DFT-LDA gives Ta6AgAu3 (space group No. 38) (remark: doubtful: it includes the strain energy of another functional's geometry) a ΔE_f of -0.11 eV/atom.

G0W0+BSE gives beta-cristobalite silicon(IV) oxide (space group No. 122) (biaxially strained by +3% in the (110) plane) a lowest direct exciton binding energy of 1.415 eV and a real part of the complex refractive index at 589 nm with excitonic effects of 1.485. As measured, unstrained SiO2 (quartz, P3121) has a refractive index of 1.553 (at 589.3 nm, 293 K). As measured, unstrained SiO2 (α-quartz, P3121) has an exciton binding energy of 0.6 eV (single crystal, approximate, absorption edge minus first exciton peak).

PBEsol+DMFT predicts that LaMnSi (space group P4/nmm) has a highest long-lived on-site d-electron moment in the paramagnetic (PM) phase of 2.189 μB and a maximum short-time (τ = 0) d-shell moment of 2.780 μB.

SevenNet-0 (machine-learned potential) gives Ba8PdPtP2 (space group C2/m) a ΔE_f of -0.81 eV/atom.

r2SCAN meta-GGA predicts that MnPdNi2 (space group P4/mmm) has a total magnetic moment per atom of 1.37 μB/atom.

PET-MAD-S 1.6 (machine-learned potential) predicts that Pd9CdIn2 (space group No. 164) has an atomic volume of 16.0 Å³/atom.

r2SCAN+D4 gives Be2Zn2SeTe3 (space group No. 8) (remark: doubtful: it includes the strain energy of another functional's geometry) a ΔE_f of -0.58 eV/atom.

r2SCAN meta-GGA predicts that Al4P3As (space group No. 156) has a lowest zone-center optical phonon frequency (negative if imaginary) of 73.02 1/cm.